Computed values

Task: estimate the SCAN result for PbTe (lead telluride) in P63/mmc.
Answer: heat of formation -0.4 eV/atom
Experiment gives PbTe (Fm-3m) a formation enthalpy of -70.7 kJ/mol (298 K).

Q: What does GGA-PBEsol give for the Ne_i[0] defect in BaNi3Zn2 in P6/mmm (36-site supercell)?
A: The density of states within about 0.4 eV of the Fermi energy is 0.487 states/eV per atom.